Simulation summary

crystal; case; functional; remark; O K-edge onset energy relative to that of the same atom in the defect-free cell [eV]; O K-edge XAS centroid shift vs. the same atom in the defect-free structure [eV]
amorphous InGaZnO4 of low density (5.53 g/cm³); "O atom (neighbours Ga at 1.85 Å (which has 4 O), In at 2.07 Å (4 O), In at 2.16 Å (5 O); 2.84 Å from the defect) at an O vacancy (charge +2; the missing O was bonded to 1 In, 1 Ga and 1 Zn; nearest metals Ga at 1.8 Å, Zn at 1.8 Å, In at 2.2 Å, Zn at 2.8 Å and Zn at 3.3 Å)"; LAK with a full core hole on r2SCAN geometries; "such values missed their lab check; a learned potential made the glass"; -0.44; 0.07
a-In–Ga–Zn–O with cation ratio In:Ga:Zn = 10:1:1; "O atom (neighbours In at 2.09 Å (which has 5 O), In at 2.15 Å (5 O), In at 2.31 Å (5 O), In at 2.51 Å (5 O); 2.47 Å from the defect) at an O vacancy (charge +2; the missing O was bonded to 4 In; nearest metals In at 2.2 Å, In at 2.5 Å, In at 2.6 Å, In at 2.6 Å and In at 3.7 Å)"; r2SCAN with a full core hole; "such values missed their lab check; a learned potential made the glass"; -0.26; -0.17
a-In–Ga–Zn–O with cation ratio In:Ga:Zn = 1:3:6; "O atom (neighbours Ga at 1.82 Å (which has 4 O), Ga at 1.84 Å (4 O), Zn at 2.12 Å (4 O); 2.24 Å from the defect) at an O vacancy (charge +2; the missing O was bonded to 1 Ga and 3 Zn; nearest metals Zn at 1.9 Å, Zn at 2.4 Å, Ga at 2.8 Å, Zn at 3.0 Å and Zn at 3.1 Å)"; LAK with a full core hole on r2SCAN geometries; "such values missed their lab check; a learned potential made the glass"; -0.23; -0.49
amorphous In-Ga-Zn oxide (In:Ga:Zn = 3:1:1); "O atom (neighbours In at 2.10 Å (which has 5 O), In at 2.16 Å (4 O), In at 2.26 Å (6 O), In at 2.45 Å (6 O); 2.27 Å from the defect) at an O vacancy (charge +2; the missing O was bonded to 3 In; nearest metals In at 2.1 Å, In at 2.2 Å, In at 2.3 Å, In at 3.2 Å and In at 3.3 Å)"; r2SCAN with half a core hole; "such values missed their lab check; a learned potential made the glass"; -0.66; -0.19
amorphous InZnO_x (In/Zn = 1/3); "O atom (neighbours In at 2.05 Å (which has 4 O), Zn at 2.12 Å (4 O), Zn at 2.14 Å (5 O), Zn at 2.19 Å (5 O); 2.74 Å from the defect) at an O vacancy (charge 0; the missing O was bonded to 1 In and 3 Zn; nearest metals In at 1.7 Å, Zn at 1.8 Å, Zn at 1.9 Å, Zn at 2.3 Å and Zn at 3.4 Å)"; LAK with a full core hole on r2SCAN geometries; "such values missed their lab check; a learned potential made the glass"; -0.46; -0.18
a-In–Ga–Zn–O with cation ratio In:Ga:Zn = 4:1:1; "O atom (neighbours Ga at 1.86 Å (which has 4 O), Zn at 2.03 Å (4 O), Zn at 2.07 Å (4 O), In at 2.30 Å (4 O); 2.62 Å from the defect) at an O vacancy (charge 0; the missing O was bonded to 1 In, 1 Ga and 2 Zn; nearest metals Ga at 1.6 Å, In at 1.7 Å, Zn at 2.4 Å, Zn at 2.5 Å and Zn at 3.5 Å)"; r2SCAN with half a core hole; "such values missed their lab check; a learned potential made the glass"; -0.15; 0.07
a-In–Ga–Zn–O with cation ratio In:Ga:Zn = 5:1:3; "O atom (neighbours Ga at 1.85 Å (which has 4 O), In at 2.06 Å (4 O), In at 2.14 Å (5 O); 2.52 Å from the defect) at an O vacancy (charge 0; the missing O was bonded to 4 In; nearest metals In at 1.8 Å, In at 2.2 Å, In at 2.3 Å, In at 2.5 Å and In at 3.7 Å)"; r2SCAN with half a core hole; "such values missed their lab check; a learned potential made the glass"; -0.50; -0.37
a-In–Ga–Zn–O with cation ratio In:Ga:Zn = 1:3:2; "O atom (neighbours Ga at 1.96 Å (which has 5 O), Zn at 1.97 Å (4 O), Zn at 1.98 Å (5 O), Zn at 2.06 Å (4 O); 3.55 Å from the defect) at an O vacancy (charge 0; the missing O was bonded to 1 In, 1 Ga and 2 Zn; nearest metals Ga at 1.4 Å, Zn at 1.4 Å, In at 2.5 Å, Zn at 2.7 Å and Zn at 3.4 Å)"; r2SCAN with a full core hole; "such values missed their lab check; a learned potential made the glass"; 0.02; 0.15
a-In–Ga–Zn–O with cation ratio In:Ga:Zn = 5:1:6; "O atom (of a hydroxyl; neighbours Zn at 2.01 Å (which has 4 O), In at 2.17 Å (5 O), Zn at 2.32 Å (5 O); H at 0.990 Å; 0.99 Å from the defect) at interstitial H (charge +1; as a hydroxyl; nearest metals Zn at 2.4 Å, Zn at 2.4 Å, In at 2.5 Å, Zn at 2.8 Å and In at 2.9 Å)"; r2SCAN with half a core hole; "such values missed their lab check; a learned potential made the glass"; 2.11; 2.04
a-In–Ga–Zn–O with cation ratio In:Ga:Zn = 3:1:2; "O atom (of a hydroxyl; neighbours Zn at 1.94 Å (which has 4 O), In at 2.13 Å (6 O), In at 2.31 Å (5 O); H at 1.046 Å; 1.05 Å from the defect) at interstitial H (charge +1; as a hydroxyl; nearest metals Zn at 2.3 Å, Zn at 2.4 Å, In at 2.6 Å, In at 2.6 Å and In at 2.8 Å)"; r2SCAN with a full core hole; "such values missed their lab check; a learned potential made the glass"; 2.04; 1.18
amorphous InZnO_x (In/Zn = 1/1); "O atom (neighbours Zn at 2.06 Å (which has 4 O), Zn at 2.07 Å (5 O), In at 2.07 Å (5 O), In at 2.19 Å (5 O); 2.52 Å from the defect) at an O vacancy (charge +2; the missing O was bonded to 3 In and 1 Zn; nearest metals Zn at 2.1 Å, In at 2.4 Å, In at 2.6 Å, In at 2.7 Å and Zn at 2.8 Å)"; r2SCAN with a full core hole; "such values missed their lab check; a learned potential made the glass"; -0.38; -0.12
a-In–Ga–Zn–O with cation ratio In:Ga:Zn = 1:2:1; "O atom (neighbours Zn at 1.98 Å (which has 5 O), Ga at 2.01 Å (5 O), In at 2.18 Å (5 O), In at 2.25 Å (5 O); 2.79 Å from the defect) at an O vacancy (charge +2; the missing O was bonded to 3 In; nearest metals In at 2.3 Å, In at 2.5 Å, In at 2.7 Å, Ga at 3.3 Å and Ga at 3.9 Å)"; r2SCAN with a full core hole; "such values missed their lab check; a learned potential made the glass"; -0.53; -0.18
a-In–Ga–Zn–O with cation ratio In:Ga:Zn = 2:2:1; "O atom (of a hydroxyl; neighbours Ga at 1.89 Å (which has 4 O), In at 2.17 Å (6 O); H at 0.994 Å; 0.99 Å from the defect) at interstitial H (charge +1; as a hydroxyl; nearest metals Ga at 2.4 Å, In at 2.5 Å, Ga at 2.7 Å, Ga at 2.8 Å and In at 3.2 Å)"; r2SCAN with half a core hole; "such values missed their lab check; a learned potential made the glass"; 1.42; 1.42
amorphous-phase Ga2O3; "O atom (of a hydroxyl; neighbours Ga at 1.96 Å (which has 4 O), Ga at 2.15 Å (6 O), Ga at 2.25 Å (5 O); H at 0.979 Å; 0.98 Å from the defect) at interstitial H (charge +1; as a hydroxyl; nearest metals Ga at 2.5 Å, Ga at 2.7 Å, Ga at 2.8 Å, Ga at 2.8 Å and Ga at 2.8 Å)"; r2SCAN with half a core hole; "such values missed their lab check; a learned potential made the glass"; 1.95; 1.17
amorphous InGaO_x (In/Ga = 1/1); "O atom (of a hydroxyl; neighbours Ga at 1.93 Å (which has 5 O), In at 2.12 Å (5 O); H at 0.993 Å; 0.99 Å from the defect) at interstitial H (charge +1; as a hydroxyl; nearest metals Ga at 2.4 Å, In at 2.6 Å, In at 2.6 Å, In at 2.9 Å and In at 3.2 Å)"; r2SCAN with a full core hole; "such values missed their lab check; a learned potential made the glass"; 1.81; 1.03
amorphous InGaO_x (In/Ga = 3/1); "O atom (neighbours Ga at 1.83 Å (which has 4 O), In at 2.12 Å (5 O), In at 2.14 Å (6 O); 3.62 Å from the defect) at an O vacancy (charge 0; the missing O was bonded to 2 In and 1 Ga; nearest metals Ga at 1.6 Å, In at 2.0 Å, In at 2.6 Å, In at 2.9 Å and In at 3.7 Å)"; r2SCAN with half a core hole; "such values missed their lab check; a learned potential made the glass"; -0.31; 0.39
a-In–Ga–Zn–O with cation ratio In:Ga:Zn = 1:1:4; "O atom (neighbours Ga at 1.85 Å (which has 4 O), Ga at 1.88 Å (3 O), Zn at 2.01 Å (5 O); 2.78 Å from the defect) at an O vacancy (charge 0; the missing O was bonded to 1 In, 1 Ga and 1 Zn; nearest metals Ga at 1.4 Å, In at 1.8 Å, Zn at 2.5 Å, In at 3.5 Å and In at 3.5 Å)"; r2SCAN with half a core hole; "such values missed their lab check; a learned potential made the glass"; -0.59; -0.22
a-In–Ga–Zn–O with cation ratio In:Ga:Zn = 1:1:2; "O atom (neighbours Ga at 1.83 Å (which has 4 O), Zn at 2.16 Å (5 O), Zn at 2.18 Å (5 O), In at 2.19 Å (5 O); 3.35 Å from the defect) at an O vacancy (charge +2; the missing O was bonded to 2 In and 2 Zn; nearest metals Zn at 1.7 Å, In at 2.6 Å, Ga at 3.0 Å, Zn at 3.1 Å and Zn at 3.2 Å)"; LAK with a full core hole on r2SCAN geometries; "such values missed their lab check; a learned potential made the glass; includes a lasting rearrangement of the glass"; -0.42; 0.09
a-In–Ga–Zn–O with cation ratio In:Ga:Zn = 4:2:3; "O atom (neighbours Ga at 1.88 Å (which has 4 O), In at 2.05 Å (5 O), In at 2.06 Å (5 O); 2.43 Å from the defect) at an O vacancy (charge 0; the missing O was bonded to 3 In and 1 Zn; nearest metals Zn at 1.8 Å, In at 2.1 Å, In at 2.6 Å, In at 2.7 Å and Ga at 3.1 Å)"; r2SCAN with half a core hole; "such values missed their lab check; a learned potential made the glass"; -0.28; 0.13
a-In–Ga–Zn–O with cation ratio In:Ga:Zn = 2:1:2; "O atom (neighbours Ga at 1.85 Å (which has 4 O), Ga at 1.93 Å (5 O), In at 2.23 Å (5 O); 2.57 Å from the defect) at an O vacancy (charge 0; the missing O was bonded to 1 In, 1 Ga and 1 Zn; nearest metals Zn at 1.7 Å, In at 1.8 Å, Ga at 2.4 Å, Zn at 2.9 Å and In at 3.2 Å)"; r2SCAN with a full core hole; "such values missed their lab check; a learned potential made the glass"; -0.25; -0.17
amorphous-phase In2O3; "O atom (neighbours In at 2.16 Å (which has 5 O), In at 2.20 Å (5 O), In at 2.22 Å (5 O), In at 2.28 Å (6 O); 2.6 Å from the defect) at an O vacancy (charge +2; the missing O was bonded to 3 In; nearest metals In at 2.2 Å, In at 2.6 Å, In at 2.7 Å, In at 3.4 Å and In at 3.7 Å)"; r2SCAN with a full core hole; "such values missed their lab check; a learned potential made the glass; includes a lasting rearrangement of the glass"; -0.49; 0.34
a-In–Ga–Zn–O with cation ratio In:Ga:Zn = 2:1:1; "O atom (neighbours In at 2.08 Å (which has 6 O), In at 2.15 Å (4 O), In at 2.15 Å (5 O), In at 2.57 Å (5 O); 3.49 Å from the defect) at an O vacancy (charge 0; the missing O was bonded to 4 In; nearest metals In at 1.9 Å, In at 2.2 Å, In at 2.6 Å, In at 2.7 Å and Zn at 3.2 Å)"; LAK with a full core hole on r2SCAN geometries; "such values missed their lab check; a learned potential made the glass"; 0.01; 0.11